Formula	Symmetry	Case	Method	Result
La₂NiSiO₆	P1̄	-	PBE	largest spin moment on one atom 1.567 μB
BiSbSeTe₂	-	atomically thin sheet, -1.5% uniaxial strain along a shortest lattice vector	r2SCAN	calculated band gap 1.0 eV